DFT results

unsupported 6-cation-layer HfO2 (100) slab cleaved from the monoclinic P21/c phase, 1 NH3 adsorbed on each surface per 27 Å² cell | PBEsol on r2SCAN+rVV10 geometries (remark: not checked against measurements) | surface energy (mean of both faces, relative to the crystal and free NH3 at 0 K) 0.87 J/m² | energy relative to the bulk monoclinic (P21/c) phase and free NH3 at 0 K 245.6 meV per cation | energy change from the bare film (per NH3 taken up, negative if favorable) -1.608 eV
a free-standing (101) film of 5 cation layers cut from tetragonal (P42/nmc) ZrO2, indexed on a 3.6 × 3.6 × 5.2 Å cell, at +3% biaxial strain, bare | LDA on r2SCAN+rVV10 geometries (remark: not checked against measurements; it may have no barrier to the lower form; only metastable) | surface energy (mean of both faces, relative to the equally strained crystal) 1.52 J/m² | energy relative to the bulk monoclinic (P21/c) phase without strain 585.3 meV per cation | magnitude of the difference between its faces' vacuum levels 0.00 eV
a free-standing (001) film of 6 cation layers cut from tetragonal (P42/nmc) Hf0.5Zr0.5O2, indexed on a 3.6 × 3.6 × 5.2 Å cell, Hf and Zr in alternate planes, 1×2 cell, bare | one-shot HSE06 on r2SCAN+rVV10 orbitals and geometries (remark: not checked against measurements; it may have no barrier to the lower form; only metastable) | surface energy (mean of both faces) 1.30 J/m² | energy relative to the bulk monoclinic (P21/c) phase 471.5 meV per cation